Simulation summary

PBE gives the (10-10) surface of LiZrTa (P63/mmc) (16.5 Å film) a surface formation energy of 1.26 J m-2.
r2SCAN+D3(BJ) predicts that the (110) surface of zinc-blende AlP (F-43m) (3.9 Å film) (remark: doubtful: it includes the strain energy of another functional's geometry) has a surface formation energy of 0.95 J m-2.
PET-OMAD-S+D3(BJ) (machine-learned potential) predicts that a (1 1 0)-oriented surface of cubic boron monoarsenide (film 11.9 angstroms in thickness) has a surface formation energy of 2.06 J m-2.
PBE+D3 predicts that a (0 0 1)-oriented surface of Ruddlesden-Popper barium orthoplumbate (film 13.3 angstroms in thickness) (remark: doubtful: it includes the strain energy of another functional's geometry) has a surface formation energy of 0.70 J m-2.
SevenNet-0 (machine-learned potential) predicts that a (1 0 0)-oriented surface of VOTe (Cmmm) (film 6.4 angstroms in thickness) has a surface formation energy of 0.12 J m-2.
PW91 gives a (11-20)-oriented surface of TiSiC2 (P3m1) (film 6.5 angstroms in thickness) (remark: doubtful: it includes the strain energy of another functional's geometry) a surface formation energy of 1.88 J m-2.
PBEsol gives the (110) surface of RuNiCu3 (I4mm) (5.3 Å film) a surface formation energy of 2.27 J m-2.
MACE-MPA-0 (machine-learned potential) gives a (1 1 0)-oriented surface of ZrMnAuIn (P4mm) (film 4.9 angstroms in thickness) a surface formation energy of 0.89 J m-2.
PBE predicts that a (1 0 0)-oriented surface of SiGeO4 (Cmmm) (film 12.3 angstroms in thickness) has a surface formation energy of 0.97 J m-2.
PBEsol gives the (11-20) surface of ZnGeN2 (P3m1) (6.4 Å film) (remark: doubtful: it includes the strain energy of another functional's geometry) a surface formation energy of 1.22 J m-2.
PBEsol gives a (0 1 0)-oriented surface of Nb2AsP (Imm2) (film 15.3 angstroms in thickness) a surface formation energy of 2.76 J m-2.
PBE gives a (1 0 0)-oriented surface of Ru2GeSi (P21) (film 4.8 angstroms in thickness) a surface formation energy of 1.66 J m-2.
PBEsol gives a (1 1 0)-oriented surface of TaReS2Te2 (Imm2) (film 5.1 angstroms in thickness) a surface formation energy of 0.63 J m-2.
r2SCAN gives the (100) surface of Pt2GeSi (Pmn21) (7.3 Å film) a surface formation energy of 1.39 J m-2.
r2SCAN gives a (11-20)-oriented surface of layered LiTiO2 (film 8.6 angstroms in thickness) a surface formation energy of 1.67 J m-2.
LDA gives the (100) surface of rutile VO2 (P42/mnm) (11.3 Å film) a surface formation energy of 0.99 J m-2.
r2SCAN predicts that the (110) surface of Mn2GaAl (Pmmm) (8.7 Å film) (remark: doubtful: it includes the strain energy of another functional's geometry) has a surface formation energy of 1.37 J m-2.
PBE predicts that a (0 1 0)-oriented surface of Ga5As4Sb (Imm2) (film 10.2 angstroms in thickness) (remark: doubtful: it includes the strain energy of another functional's geometry) has a surface formation energy of 0.53 J m-2.
PBEsol predicts that a (1 1 0)-oriented surface of lanthanum diantimonide (LaSb2) (Cmce) (film 4.5 angstroms in thickness) (remark: doubtful: it includes the strain energy of another functional's geometry) has a surface formation energy of 0.55 J m-2.
PET-OMat-S (machine-learned potential) predicts that a (1 0 0)-oriented surface of Rh3Te2 (Cmcm) (film 3.7 angstroms in thickness) has a surface formation energy of 0.55 J m-2.
PBE predicts that a (1 1 0)-oriented surface of Ti2Ag (I4/mmm) (film 16.1 angstroms in thickness) (remark: doubtful: it includes the strain energy of another functional's geometry) has a surface formation energy of 1.84 J m-2.
PBEsol predicts that a (0 1 0)-oriented surface of Ni2GeSi (Pmc21) (film 11.3 angstroms in thickness) has a surface formation energy of 2.25 J m-2.
RPBE gives a (11-20)-oriented surface of In2PSb (P3m1) (film 8.7 angstroms in thickness) (remark: doubtful: it includes the strain energy of another functional's geometry) a surface formation energy of 0.22 J m-2.
MACE-MPA-0+D3(BJ) (machine-learned potential) gives a (0001)-oriented surface of germanium(IV) sulfide (GeS2) (P3221) (film 9.2 angstroms in thickness) a surface formation energy of 0.61 J m-2.